Relaxed structures from a DFT study of randomly placed Ta atoms on Cu sites in Cu (Fm-3m); 5.8 per 100 lattice sites

They can include metastable forms, forms that only their symmetry keeps from distorting, and reference structures, such as a clean host or a free molecule. Many lattices were held, and may come from another functional. Learned potentials proposed many of the starting structures, and made any amorphous part.

A periodic cell (196 Cu and 12 Ta atoms), relaxed in PBEsol with the lattice free:
208
Lattice="3.6121 -9.0107 9.003 3.6337 -7.1964 -10.8002 12.6618 5.3963 -0.018" pbc="T T T"
Cu 7.207 -5.429 -9.1
Cu 9.118 -3.654 -9.121
Cu 5.37 -7.203 -9.025
Cu 10.923 -5.423 -9.022
Cu 12.682 -3.641 -9.002
Cu 16.294 -3.604 -8.992
Cu 14.523 -1.83 -8.956
Cu 9.015 -8.949 -7.268
Cu 7.196 -7.123 -7.273
Cu 9.114 -5.382 -7.278
Cu 5.434 -8.981 -7.191
Cu 3.601 -7.244 -7.171
Cu 10.909 -7.223 -7.235
Cu 5.311 -5.452 -7.237
Cu 12.7 -5.46 -7.201
Cu 16.297 -5.401 -7.24
Ta 7.15 -3.676 -7.181
Cu 10.921 -3.645 -7.211
Cu 14.453 -3.646 -7.23
Cu 12.655 -1.822 -7.244
Cu 14.505 -0.001 -7.165
Cu 5.454 -10.851 -5.49
Cu 7.249 -9.029 -5.472
Cu 16.31 -7.176 -5.462
Cu 16.268 -3.638 -5.463
Cu 14.466 -1.828 -5.453
Cu 9.041 -10.805 -5.365
Cu 5.441 -7.189 -5.418
Cu 12.676 -7.223 -5.379
Ta 9.014 -7.141 -5.404
Cu 3.635 -5.397 -5.398
Cu 10.932 -5.394 -5.417
Cu 14.484 -5.425 -5.428
Cu 12.709 -3.619 -5.421
Cu 10.955 -1.836 -5.365
Cu 12.664 0.008 -5.439
Cu 10.84 -8.958 -5.332
Cu 7.138 -5.415 -5.334
Cu 9.096 -3.689 -5.346
Cu 5.332 -3.58 -5.321
Cu 7.191 -1.759 -5.319
Cu 16.333 -8.955 -3.672
Cu 18.115 -7.187 -3.673
Cu 9.104 -1.814 -3.66
Cu 9.02 -12.661 -3.609
Cu 7.241 -10.875 -3.649
Cu 14.547 -10.82 -3.62
Ta 5.46 -9.048 -3.617
Cu 8.994 -8.993 -3.572
Cu 12.673 -8.962 -3.559
Cu 3.621 -7.225 -3.62
Cu 14.481 -7.196 -3.611
Cu 10.871 -7.127 -3.591
Cu 16.276 -5.451 -3.641
Cu 5.388 -5.407 -3.57
Cu 12.7 -5.388 -3.615
Cu 7.213 -3.622 -3.624
Cu 10.887 -3.649 -3.58
Cu 14.509 -3.613 -3.65
Cu 12.676 -1.881 -3.587
Cu 5.378 -1.74 -3.601
Cu 10.912 -0.014 -3.634
Ta 14.447 0.019 -3.588
Cu 7.255 0.069 -3.615
Cu 12.635 1.859 -3.65
Cu 10.815 -10.832 -3.539
Cu 7.22 -7.161 -3.523
Cu 9.039 -5.372 -3.522
Cu 3.619 -3.547 -3.546
Cu 10.826 -12.703 -1.86
Cu 8.94 -10.821 -1.863
Cu 12.722 -10.816 -1.881
Cu 14.504 -8.979 -1.854
Cu 10.83 -8.931 -1.88
Cu 16.351 -7.202 -1.851
Cu 8.981 -14.456 -1.825
Cu 14.521 -12.664 -1.843
Cu 7.222 -12.613 -1.832
Cu 5.468 -10.841 -1.765
Ta 16.377 -10.799 -1.832
Cu 7.253 -9.01 -1.762
Cu 18.156 -8.957 -1.832
Cu 5.416 -7.187 -1.762
Cu 9.042 -7.169 -1.795
Cu 12.673 -7.14 -1.818
Cu 3.658 -5.421 -1.781
Cu 10.876 -5.408 -1.778
Cu 14.508 -5.362 -1.848
Cu 7.21 -5.349 -1.765
Cu 5.402 -3.591 -1.775
Cu 9.084 -3.614 -1.775
Cu 12.67 -3.639 -1.799
Cu 16.292 -3.627 -1.794
Cu 1.771 -3.516 -1.778
Cu 14.481 -1.896 -1.8
Cu 3.61 -1.762 -1.795
Ta 7.263 -1.789 -1.801
Cu 10.852 -1.836 -1.818
Cu 5.401 0.038 -1.807
Cu 9.128 0.024 -1.826
Cu 12.59 -0.02 -1.799
Cu 10.903 1.81 -1.827
Cu 12.654 3.624 -1.828
Cu 8.941 -12.684 -0.065
Ta 10.779 -10.798 -0.094
Cu 14.473 -10.79 -0.063
Cu 12.669 -8.966 -0.066
Cu 7.178 -14.43 0.003
Cu 7.273 -10.806 0.025
Cu 5.483 -9 -0.004
Cu 16.367 -8.996 0.033
Cu 8.999 -8.928 -0.006
Cu 3.645 -7.269 0.032
Cu 7.208 -7.165 -0.029
Cu 10.856 -7.216 -0.012
Ta 14.537 -7.156 -0.003
Cu 18.119 -7.2 0.024
Cu 5.395 -5.387 0.023
Cu 9.05 -5.417 0.005
Cu 12.64 -5.386 0.019
Cu 16.355 -5.356 -0.007
Cu 10.844 -3.619 -0.006
Cu 14.47 -3.649 0.02
Cu 3.602 -3.542 -0.007
Cu 12.629 -1.874 0.009
Cu 1.77 -1.779 0.024
Cu 9.102 -1.791 0.032
Cu 5.402 -1.749 0.024
Cu 3.573 -0.026 -0.011
Cu 10.878 -0.012 0
Ta 14.471 -0.032 -0.019
Cu 7.279 0.061 -0.011
Cu 5.428 1.721 -0.009
Cu 9.102 1.8 -0.026
Cu 12.648 1.809 0.016
Cu 10.894 3.552 -0.009
Cu 7.248 -3.622 0.059
Cu 5.374 -3.589 1.742
Cu 7.251 -1.738 1.718
Cu 7.25 -12.586 1.815
Cu 5.466 -10.759 1.794
Ta 12.696 -10.803 1.845
Cu 7.23 -8.952 1.801
Cu 10.801 -8.958 1.85
Cu 14.528 -8.978 1.823
Cu 5.422 -7.216 1.791
Cu 9.027 -7.201 1.775
Cu 12.646 -7.231 1.817
Cu 16.358 -7.161 1.837
Cu 7.214 -5.465 1.774
Cu 3.641 -5.417 1.822
Cu 10.864 -5.43 1.779
Cu 14.484 -5.364 1.844
Cu 1.82 -3.566 1.832
Cu 9.096 -3.618 1.791
Cu 12.651 -3.628 1.808
Cu 16.302 -3.619 1.799
Cu 14.456 -1.881 1.806
Cu 3.572 -1.766 1.806
Cu 10.891 -1.82 1.806
Cu 5.419 0.023 1.795
Cu 9.1 0.013 1.771
Cu 12.631 -0.014 1.816
Cu 10.858 1.786 1.802
Cu 8.982 -10.744 1.862
Cu 14.475 -0.036 3.524
Cu 5.472 -12.548 3.598
Cu 7.203 -10.756 3.608
Cu 5.434 -8.988 3.586
Cu 9.006 -8.946 3.634
Cu 3.596 -7.244 3.589
Cu 7.212 -7.196 3.608
Cu 10.857 -7.202 3.605
Cu 14.487 -7.18 3.573
Cu 5.396 -5.465 3.606
Cu 9.078 -5.489 3.563
Cu 12.66 -5.427 3.595
Cu 16.299 -5.376 3.586
Cu 3.652 -3.616 3.573
Ta 7.201 -3.588 3.579
Cu 10.877 -3.632 3.571
Cu 14.451 -3.623 3.622
Cu 9.106 -1.766 3.559
Cu 12.663 -1.82 3.598
Cu 10.865 -0.001 3.597
Cu 12.691 -8.955 3.658
Cu 16.282 -3.62 5.348
Cu 5.42 -10.784 5.397
Cu 7.204 -8.989 5.399
Cu 5.384 -7.249 5.399
Cu 9.026 -7.188 5.423
Cu 12.734 -7.219 5.397
Cu 10.915 -5.483 5.398
Cu 3.623 -5.428 5.353
Cu 14.463 -5.397 5.366
Ta 9.063 -3.655 5.429
Cu 12.643 -3.603 5.374
Cu 10.888 -1.752 5.394
Cu 14.475 -1.787 5.353
Cu 7.178 -5.487 5.456
Cu 14.505 -3.601 7.103
Cu 5.384 -9.023 7.201
Cu 7.181 -7.271 7.205
Cu 3.596 -7.211 7.165
Cu 10.888 -7.23 7.185
Cu 12.715 -5.447 7.157
Cu 9.035 -5.503 7.264
Cu 16.214 -3.626 8.967

A periodic cell (196 Cu and 12 Ta atoms), relaxed in PBEsol with the lattice free:
208
Lattice="3.6002 -7.2259 -10.7917 -10.8379 3.6002 -7.1983 7.2235 10.8284 -3.5826" pbc="T T T"
Cu 0.019 7.194 -21.514
Cu -1.676 3.599 -19.778
Cu 0.047 5.391 -19.768
Cu 0.068 7.197 -18.053
Cu -1.705 1.737 -18
Ta -3.588 3.599 -18.022
Cu 0.069 3.603 -18
Cu 1.843 5.412 -17.992
Cu -1.73 5.481 -18.016
Cu -5.371 -1.809 -17.912
Cu -3.538 0.015 -17.947
Cu -5.368 -3.619 -16.193
Cu -7.217 -1.808 -16.188
Cu -3.547 -1.776 -16.183
Cu -5.391 -0.032 -16.153
Cu -1.769 0.012 -16.161
Cu 0.079 1.745 -16.171
Cu 3.525 1.807 -16.207
Cu 1.778 3.62 -16.176
Cu 5.342 3.627 -16.208
Cu 3.59 5.387 -16.186
Cu 0.085 5.503 -16.174
Cu -1.823 7.154 -16.182
Cu 1.907 7.2 -16.172
Ta 0.023 8.954 -16.207
Cu -3.581 1.748 -16.103
Ta -1.724 3.623 -16.131
Cu -3.646 5.458 -16.142
Cu -3.572 -3.626 -14.415
Ta -0.068 -3.648 -14.403
Cu -5.338 -1.823 -14.434
Cu -1.84 -1.773 -14.371
Cu 1.725 -1.788 -14.409
Cu -7.218 -0.023 -14.412
Cu -0.013 -0.02 -14.371
Cu 3.487 -0.044 -14.366
Cu -5.411 1.789 -14.366
Cu 1.788 1.788 -14.363
Cu 3.509 3.655 -14.359
Cu -5.413 5.436 -14.372
Cu 5.355 5.371 -14.359
Cu -3.595 7.222 -14.377
Cu -1.828 9.006 -14.371
Cu -3.597 0.003 -14.346
Cu -1.753 1.748 -14.315
Ta 5.335 1.794 -14.327
Cu -3.617 3.608 -14.339
Cu 0.076 3.627 -14.308
Cu 7.225 3.651 -14.332
Cu 1.8 5.444 -14.345
Cu -1.785 5.466 -14.31
Cu 0.012 7.201 -14.314
Cu 3.602 7.178 -14.329
Cu 1.86 8.993 -14.347
Cu -0.037 -5.493 -12.572
Cu 3.457 -1.857 -12.579
Cu -3.586 -1.827 -12.57
Cu 5.355 -0.157 -12.598
Cu -5.361 -0.017 -12.604
Cu 1.705 -0.017 -12.554
Cu -7.193 1.743 -12.606
Cu -3.58 1.816 -12.597
Cu 7.273 1.866 -12.602
Cu -5.431 3.601 -12.605
Cu -1.786 3.606 -12.59
Cu 9.052 3.644 -12.582
Cu -3.607 5.401 -12.598
Cu -5.369 7.213 -12.61
Cu -1.797 7.229 -12.555
Cu 5.393 7.174 -12.55
Cu -3.602 8.988 -12.591
Cu 0.002 9.021 -12.584
Cu 3.634 8.972 -12.559
Cu -1.822 10.788 -12.586
Cu -1.858 -3.657 -12.542
Cu 1.71 -3.593 -12.53
Cu -0.063 -1.793 -12.534
Cu -1.809 -0.017 -12.537
Cu -0.002 1.801 -12.548
Cu 3.486 1.83 -12.536
Cu 1.783 3.633 -12.517
Cu 5.371 3.676 -12.523
Cu 0.01 5.408 -12.534
Cu 3.578 5.412 -12.529
Cu 7.162 5.404 -12.541
Cu 1.799 7.22 -12.542
Cu -0.078 -3.658 -10.765
Cu -1.834 -1.839 -10.753
Cu -7.205 -0.039 -10.809
Cu -3.61 -0.021 -10.8
Cu -9.044 1.758 -10.802
Cu -5.36 1.79 -10.84
Cu -1.832 1.801 -10.788
Cu 5.393 1.86 -10.821
Cu -7.188 3.62 -10.831
Cu -3.61 3.611 -10.816
Cu -0.048 3.612 -10.764
Cu 7.218 3.604 -10.783
Cu -5.399 5.397 -10.822
Cu -1.826 5.409 -10.817
Cu 1.776 5.43 -10.762
Cu 9.007 5.393 -10.813
Cu -3.596 7.192 -10.806
Cu -0.02 7.222 -10.783
Cu 3.595 7.203 -10.753
Cu 7.175 7.183 -10.772
Cu -5.325 9 -10.778
Cu -1.818 9.011 -10.79
Cu 1.803 8.996 -10.773
Cu -3.557 10.826 -10.807
Cu 0.011 10.766 -10.77
Cu -1.81 12.638 -10.769
Cu 1.737 -5.395 -10.721
Cu 3.539 -3.549 -10.653
Cu 1.702 -1.832 -10.709
Cu 5.413 -1.843 -10.657
Cu -0.038 0.007 -10.733
Ta 3.577 -0.018 -10.736
Cu 1.73 1.826 -10.728
Cu 3.577 3.609 -10.748
Cu 5.389 5.41 -10.729
Cu 1.734 -3.647 -8.957
Cu -0.065 -1.834 -8.969
Cu -5.368 -0.064 -8.995
Cu -1.861 -0.018 -9.01
Ta -7.174 1.79 -8.987
Cu -3.636 1.79 -9.005
Cu -0.066 1.811 -8.976
Cu -9.009 3.638 -9.019
Cu -5.366 3.641 -9.006
Cu -1.842 3.6 -9.008
Cu 1.764 3.624 -9.011
Cu 5.417 3.623 -8.977
Cu -7.21 5.389 -9.002
Cu -3.587 5.417 -9.022
Cu -0.05 5.405 -9.019
Cu 3.574 5.387 -8.995
Cu 7.255 5.39 -9.006
Cu -5.383 7.161 -9.017
Cu -1.813 7.205 -9.016
Cu 1.767 7.218 -8.996
Cu 5.405 7.185 -8.985
Cu -7.09 8.967 -9.041
Cu -3.559 8.999 -9.013
Cu -0.033 9.003 -9.004
Cu 3.595 9.022 -8.988
Cu -1.789 10.829 -9.018
Cu 1.79 10.798 -9.002
Cu 0.002 12.609 -9.025
Cu 3.591 -1.812 -8.887
Cu 1.732 0.006 -8.905
Cu 5.459 0.023 -8.928
Cu 3.6 1.841 -8.95
Cu 3.593 7.2 -7.299
Cu 1.771 -1.867 -7.226
Cu -1.841 -1.841 -7.188
Cu -3.617 -0.041 -7.219
Cu -0.105 -0.015 -7.222
Cu 3.638 0.016 -7.213
Cu -5.381 1.787 -7.175
Cu -1.849 1.797 -7.231
Cu 1.76 1.861 -7.226
Cu -7.215 3.643 -7.189
Cu -3.626 3.617 -7.219
Cu -0.037 3.61 -7.229
Cu 3.599 3.626 -7.213
Cu -5.397 5.427 -7.218
Cu -1.826 5.401 -7.234
Cu 1.732 5.39 -7.239
Cu 5.458 5.413 -7.234
Cu -3.587 7.195 -7.228
Cu -0.066 7.209 -7.246
Cu 7.237 7.206 -7.204
Cu -1.819 9.009 -7.222
Cu 1.735 9.041 -7.224
Cu 5.456 9.014 -7.228
Cu -0.058 10.808 -7.217
Cu 3.585 10.844 -7.236
Cu 1.744 12.578 -7.223
Cu -3.617 1.768 -5.466
Cu -5.447 3.603 -5.456
Cu -1.847 3.616 -5.477
Cu 1.659 7.212 -5.477
Cu 1.786 -3.603 -5.419
Cu -0.048 -1.859 -5.447
Cu -1.836 -0.024 -5.427
Ta 1.776 -0.02 -5.448
Cu -0.075 1.818 -5.423
Cu 3.631 1.85 -5.443
Cu 1.758 3.596 -5.401
Cu -3.636 5.446 -5.438
Cu -0.058 5.399 -5.447
Ta 3.607 5.476 -5.402
Cu -1.802 7.191 -5.428
Cu 5.541 7.215 -5.387
Ta 3.627 8.975 -5.403
Cu 7.259 9.058 -5.38
Cu 5.432 10.815 -5.356
Cu -1.846 1.76 -3.654
Cu -0.111 3.657 -3.672
Cu 1.728 5.466 -3.663
Cu -0.035 -0.042 -3.621
Cu 1.809 1.817 -3.649
Cu 3.668 3.58 -3.637
Cu 3.698 7.199 -3.47
Cu 5.492 9.043 -3.544
Ta -0.031 1.857 -1.767
Ta 1.814 3.688 -1.78

A periodic cell (196 Cu and 12 Ta atoms), relaxed in PBEsol with the lattice free:
208
Lattice="-0.014 7.2 10.8006 -0.0053 -10.808 7.2058 14.4558 -0.0037 -0.0162" pbc="T T T"
Cu 0.002 -1.788 1.801
Cu 3.655 -1.779 1.781
Cu 7.241 -1.768 1.772
Ta 10.765 -1.796 1.773
Cu 1.809 0.03 1.766
Cu 5.428 -0.033 1.794
Cu 8.976 0.049 1.779
Cu 12.673 -0.002 1.757
Cu 14.449 -3.62 3.528
Cu 1.84 -1.742 3.528
Cu 0.004 0.071 3.532
Cu 12.65 -5.397 3.59
Cu 3.625 -3.562 3.564
Cu 7.225 -3.569 3.563
Cu 10.829 -3.596 3.638
Cu 5.45 -1.795 3.582
Cu 8.977 -1.79 3.639
Cu 12.63 -1.775 3.563
Cu 3.647 -0.015 3.567
Cu 7.224 -0.021 3.627
Cu 10.773 -0.003 3.645
Cu 1.866 1.743 3.618
Cu 12.565 1.721 3.599
Cu 5.415 1.777 3.608
Cu 9.027 1.744 3.669
Cu 1.78 -7.229 5.333
Cu 5.42 -7.216 5.277
Cu 9.059 -7.204 5.328
Cu 12.649 -7.212 5.345
Cu 3.616 -5.389 5.292
Cu 7.233 -5.351 5.329
Cu 10.818 -5.428 5.345
Cu 1.8 -3.608 5.312
Cu 5.43 -3.572 5.346
Cu 9.027 -3.608 5.348
Cu 3.608 -1.778 5.344
Cu 14.439 -5.402 5.366
Cu 12.64 -3.621 5.369
Cu 7.206 -1.818 5.412
Cu 10.843 -1.801 5.392
Ta 0.013 -1.744 5.374
Cu 1.885 0.043 5.413
Cu 5.413 -0.015 5.356
Cu 12.596 0.026 5.392
Cu 3.669 1.791 5.405
Cu 7.196 1.8 5.383
Cu 10.795 1.808 5.448
Cu 1.887 3.573 5.431
Cu 5.407 3.602 5.396
Cu 9.015 -0.03 5.467
Cu 0.003 1.686 5.451
Cu 12.576 3.576 5.496
Cu 9.062 -9.09 7.12
Cu 12.624 -9.019 7.139
Ta 7.224 -7.256 7.144
Cu 14.445 -7.25 7.123
Cu 10.822 -7.229 7.118
Cu 1.775 -5.424 7.135
Cu 12.606 -5.423 7.13
Cu 9.065 -5.345 7.149
Cu 10.854 -3.61 7.148
Cu 7.152 0.014 7.136
Cu 8.981 1.858 7.144
Cu 0.022 3.542 7.132
Cu 14.448 -10.807 7.189
Cu 5.409 -9.115 7.16
Cu 1.805 -9.04 7.158
Ta 3.661 -7.196 7.16
Cu 5.439 -5.351 7.193
Cu 0.015 -3.599 7.189
Ta 3.589 -3.588 7.212
Cu 7.214 -3.622 7.181
Cu 9.012 -1.888 7.155
Cu 1.806 -1.768 7.216
Cu 5.447 -1.802 7.2
Cu 12.626 -1.81 7.195
Cu 3.691 -0.021 7.2
Cu 10.848 -0.024 7.196
Cu 14.433 0.014 7.239
Cu 1.857 1.811 7.195
Cu 5.418 1.806 7.192
Cu 12.627 1.793 7.202
Cu 3.661 3.587 7.219
Cu 7.189 3.607 7.176
Cu 10.776 3.621 7.208
Cu 14.431 -8.968 8.93
Cu 10.831 1.824 8.93
Ta 0.05 5.38 8.949
Cu 3.644 -9.054 9.007
Cu 7.165 -9.064 9.047
Cu 10.849 -9.113 8.976
Cu 1.841 -7.291 9.014
Cu 12.533 -7.254 8.95
Ta 9.069 -7.215 9.034
Ta -0.003 -5.441 9.032
Cu 7.212 -5.347 9.038
Cu 10.887 -5.335 8.996
Cu 9.028 -3.614 9.002
Cu 12.628 -3.581 9.001
Cu 7.166 -1.89 9.006
Cu 10.827 -1.865 8.973
Cu 14.416 -1.844 9.019
Cu 5.469 -0.011 9.035
Ta 8.943 -0.022 8.965
Cu 12.666 -0.007 8.975
Cu 3.703 1.799 9.027
Cu 7.136 1.865 9
Cu 14.433 1.865 9
Cu 1.87 3.537 9.007
Cu 8.974 3.582 8.983
Cu 12.614 3.6 8.962
Cu 5.405 3.655 9.015
Cu 3.58 5.405 8.993
Cu 7.193 5.4 8.959
Cu 10.821 5.368 9
Cu 5.422 -7.209 9.053
Cu 3.554 -5.404 9.077
Cu 5.408 -3.617 9.062
Cu 1.8 -3.522 9.093
Cu 3.674 -1.771 9.079
Ta 1.82 0.029 9.057
Cu 8.969 5.391 10.72
Cu 3.609 -7.246 10.817
Cu 7.19 -7.211 10.828
Cu 5.401 -5.413 10.815
Cu 9.042 -5.339 10.837
Cu 3.626 -3.582 10.846
Cu 10.814 -3.563 10.831
Cu 12.67 -1.855 10.82
Ta 10.846 0.011 10.806
Cu 14.388 0.01 10.808
Cu 5.42 1.817 10.838
Cu 8.946 1.857 10.83
Cu 12.676 1.86 10.793
Cu 10.803 3.548 10.755
Cu 3.627 3.612 10.823
Cu 7.172 3.638 10.801
Cu 1.833 5.403 10.837
Cu 5.407 5.43 10.778
Cu 12.65 5.376 10.775
Ta 14.394 -7.259 10.882
Cu 10.896 -7.227 10.87
Cu 1.852 -5.386 10.904
Cu 12.561 -5.362 10.874
Cu -0.004 -3.62 10.901
Cu 7.208 -3.626 10.857
Cu 8.958 -1.868 10.853
Cu 1.787 -1.809 10.891
Cu 5.443 -1.802 10.856
Cu 3.673 0.017 10.882
Cu 7.181 0 10.873
Cu 1.816 1.845 10.871
Cu 0.03 3.607 10.852
Cu 9.008 -7.183 12.558
Cu 3.661 -5.42 12.593
Cu 7.207 -5.42 12.589
Cu 10.782 -5.394 12.622
Cu 1.817 -3.607 12.644
Cu 5.411 -3.62 12.607
Cu 12.615 -3.596 12.638
Cu 3.614 -1.809 12.616
Cu 7.206 -1.823 12.645
Cu 14.438 -1.778 12.608
Cu 1.792 0.004 12.586
Cu 8.984 0.001 12.62
Cu 12.661 0.009 12.645
Cu -0.002 1.778 12.61
Cu 3.617 1.818 12.628
Cu 7.171 1.805 12.62
Cu 10.814 1.87 12.639
Cu 1.812 3.626 12.629
Cu 5.412 3.63 12.596
Cu 8.953 3.585 12.602
Cu 12.646 3.59 12.587
Cu 14.436 -5.379 12.658
Cu 9.021 -3.614 12.659
Cu 10.824 -1.849 12.656
Cu 5.416 -0.008 12.67
Cu 10.832 0.01 14.345
Cu 1.872 -5.439 14.352
Cu 5.398 -5.42 14.391
Cu 8.995 -5.442 14.4
Cu 12.595 -5.413 14.372
Cu 7.205 -3.662 14.365
Cu 0.001 -3.557 14.37
Cu 3.614 -3.627 14.366
Cu 10.818 -3.645 14.426
Cu 1.794 -1.8 14.365
Cu 5.407 -1.841 14.372
Cu 9.02 -1.814 14.391
Cu 12.632 -1.806 14.394
Cu -0.014 -0.006 14.406
Cu 3.573 -0.013 14.366
Cu 7.23 -0.004 14.405
Cu 1.78 1.793 14.361
Cu 5.413 1.824 14.372
Cu 9.005 1.8 14.369
Cu 9.015 -3.642 16.145
Cu 7.216 -1.887 16.101
Cu 3.612 -1.829 16.121
Cu 10.82 -1.795 16.126
Cu 1.83 -3.573 16.169
Cu 5.393 -3.637 16.165
Cu 12.619 -3.605 16.159
Cu 14.432 -1.842 16.165
Cu 10.832 -3.608 17.915
Cu 3.583 -3.611 17.983
Cu 7.212 -3.61 17.962
